Task: estimate the DFT-HSE06 result for interstitial F in amorphous In-Ga-Zn oxide (In:Ga:Zn = 2:1:2) (at a site where it rests at charge -1 as a fluoride ion, with F bonded to Zn at 1.95 Å, In at 2.09 Å, Fermi level at the conduction band minimum, against ½F2) (remark: a learned potential made the glass; not checked against measurements; one site in one model).
Answer: energy of formation for charge state -1 -2.46 eV

Task: estimate the r²SCAN+rVV10 result for the reaction Mo(C6H6)2 → C12H11Mo* + H* (by C-H scission, on the surface's metal atoms) at a full inhibitor layer of bis(dimethylamino)dimethylsilane (bound by SiMe2(NMe2)2 → SiC4H12N* + C2H6N*; 1.1 per nm²), less one molecule per cell, on bare TiN(100) (1.78 nm² cell) (remark: not checked against measurements; a structure isn't fully relaxed; its electronic state is in doubt).
Answer: E_TS relative to the separated reactants 0.63 eV, shift of the transition-state energy by the inhibitor, inhibited less uninhibited surface, each at its best site 0.31 eV and ΔE_r for forming the adsorbed products from the non-interacting reactants -0.53 eV

Q: What does r²SCAN ΔSCF on r²SCAN+rVV10 geometries give for a surface Ta atom (bonded to 5 N, and to Cl of the adsorbate; 0.6 Å below the adsorbate-free surface's top heavy atom; one of 4 alike) beside reacted SiCl4 (split into Si (on N) and 4 × Cl (on Ta)) on clean (100) facet of the cubic polymorph of TaN (distorted structure) (coverage 0.65 per nm²) (remark: its lab check passed, but had no case like this; the thin slab distorts; the surface is metastable, as it has a lower form; the slab is probably too thin, so it may be 0.4 eV off; its calibration, in a metal, may not carry over; other products may be lower)?
A: The Ta 4f7/2 core-level binding energy relative to E_F (calibrated against one experimental peak) is 23.97 eV.

Task: estimate the PBE0-D3(BJ)//ωB97X-D3(BJ) result for the gas-phase ion-pair formation e⁻ + SnF4(OMe2) → SnF4⁻ + Me2O⁺ + e⁻ (remark: not checked against measurements).
Answer: thermochemical threshold at 0 K 7.93 eV

Task: estimate the harmonic transition-state theory on RPBE//rev-vdW-DF2 result for transfer of the cyclic CCHCHCHCHCH ligand from adsorbed Mo(cyclo[CCHCHCHCHCH])(C₆H₆) to the Mo(321) surface, giving Mo(C₆H₆)* and cyclo[CCHCHCHCHCH]* (remark: the barrier may be too low, as DFT didn't follow the whole path; the barrier may be far too high, as the path may not begin at the reactant's lowest pose).
Answer: log10 of the forward rate constant in s⁻¹ at 200 °C 6.8, log10 of the forward rate constant in s⁻¹ at 300 °C 7.9, log10 of the forward rate constant in s⁻¹ at 400 °C 8.7 and common logarithm of the rate constant of the back reaction in s⁻¹ per site, at 300 °C and unit coverages 8.3

Q: What does transition-state theory on rev-vdW-DF2//r²SCAN+rVV10 give for the reaction C6H15OSi* + H* → C6H16OSi at a full inhibitor layer of butyl(dimethylamino)dimethylsilane (bound by SiMe2(nBu)(NMe2) + H* → SiC6H15* + C2H7N; 2.1 per nm²) on a-SiO₂ (4.1 OH/nm²) (1.45 nm² cell) (remark: r2SCAN+rVV10 missed its lab check on layers' densities and losses; a higher saddle may lie on the way; an unconfirmed saddle; one patch of a glass that a learned potential made; the saddle covers only part of the step; the slab has a lower form; with estimated vibrations)?
A: The Arrhenius activation energy of the forward reaction at 250 °C is 1.88 eV, the log10(k_f/s⁻¹) at 250 °C is -4.7 and the log10 of the reverse rate constant in s⁻¹ at 250 °C is 11.0.

Q: What does r²SCAN+rVV10 give for a free-standing θ-Al₂O₃(010) slab (C2/m) with 12 cation layers (indexed on a 11.8 × 2.9 × 5.6 Å cell, bare) (remark: not checked against measurements)?
A: The avg. bond length (cation layer no. 1 from the higher-vacuum-level surface) is 1.757 Å, the avg. bond length (cation layer no. 2 from the higher-vacuum-level surface) is 1.795 Å, the avg. bond length (cation layer no. 3 from the higher-vacuum-level surface) is 1.846 Å, the avg. bond length (cation layer no. 4 from the higher-vacuum-level surface) is 1.849 Å, the avg. bond length (cation layer no. 5 from the higher-vacuum-level surface) is 1.850 Å and the avg. bond length (cation layer no. 6 from the higher-vacuum-level surface) is 1.849 Å.

Q: What does BEEF-vdW on rescaled rev-vdW-DF2 geometries give for Zn-substituted hexagonal MoSi₂(10-11) (one Mo site, 1.2 Å below the Si-terminated surface) (Zn relaxes off the site) (remark: the same calculation in rev-vdW-DF2 missed its lab check on pure metals)?
A: The energy to replace one molybdenum atom with zinc using the elemental solids as reservoirs is 1.68 eV and the energy of segregation from the corresponding site 4.6 Å deep to this site (negative if favorable) is -1.78 eV.